First-principles data

non-crystalline SiO2 with 4.1 surface OH groups per square nanometer, reaction O-H* + HfCp2Cl2 → O-Hf(C5H5)2Cl* + HCl (HfCp2Cl2 = dichlorobis(cyclopentadienyl)hafnium) at a full inhibitor layer of (dimethylamino)trimethylsilane (bound by SiMe3(NMe2) + H* → SiC3H9* + C2H7N; 2.8 per nm²), lateral cell area: 1.45 nm² by HSE06-D3(BJ)//r2SCAN+rVV10 (remark: not checked against measurements; a higher saddle may lie on the way; one patch of a glass that a learned potential made; the slab has a lower form) -> transition-state level, with the zero of energy at the separated reactants 2.55 eV, E_TS − E_IS, with the adsorbed state as initial state (IS) 3.28 eV, TS energy on the inhibited surface relative to that on the uninhibited surface, each at its best site 3.02 eV